Crystal; Symmetry; System; Method; Remark; Result
HfPtS4; P2/m; -; GW (G₀W₀@PBEsol); -; computed minimum direct band gap 1.739 eV
Fe2Pt3Ni3; P4mm; -1% biaxial strain in the (001) plane; PBEsol; -; computed band-gap energy 0.00 eV
Ti2NbTa2C5; R3m; -3% uniaxial strain along [0001]; PBEsol; -; "lattice constant a 3.131 Å; length of lattice vector c 36.79 Å; mass density 9.737 g/cm3; avg. NN distance r_NN 2.177 Å; smallest first-neighbour distance of titanium 2.159 Å; first-shell Ti bond distance (max.) 2.170 Å"
MnFeNi2; #119; +2.4% (001) biaxial strain; PBEsol; not the ground state; total magnetic moment per atom 1.79 μ_B/atom
TiHfCo2Si2; P21/m; -; PET-OMat-S (machine-learned potential); -; mean atomic volume 13.8 Å³/atom
Ho2Mn12GaGe11; #183; -; PBE; -; ΔE_f -0.30 eV atom⁻¹
Ga5AlAs6; P3m1; -1.6% uniaxial strain along [1-100]; PET-OMAD-S (machine-learned potential); -; mean atomic volume 22.6 Å³/atom
Pt3Pd2Ni2; R3m; -; MACE-MPA-0 (machine-learned potential); -; lowest zone-center optical phonon frequency (negative if imaginary) 35.66 cm-1
CsCl-type LuHg; #221; -; MACE-MPA-0 (machine-learned potential); -; "G_VRH 29.89 GPa; polycrystalline Young's modulus (Hill) 78.64 GPa; elastic stiffness constant C11 97.09 GPa; elastic stiffness constant C12 57.97 GPa; elastic stiffness constant C44 39.72 GPa; Poisson's ratio from the Hill-averaged bulk and shear moduli 0.315"
Cs2CdSnBr5Cl; #38; 6 GPa; PBEsol; doubtful: the gap is so narrow that the bands may be crossed or inverted; computed minimum direct band gap 1.265 eV
MoV3O8; #12; -; rev-vdW-DF2; -; "density of states within about 0.4 eV of the Fermi energy 0.607 states/eV per atom; near-E_F spin polarization 55.72 %; maximum local spin moment 1.318 μ_B"
ScTiAl2O6; #164; -; PBEsol; -; ΔE_f -3.17 eV atom⁻¹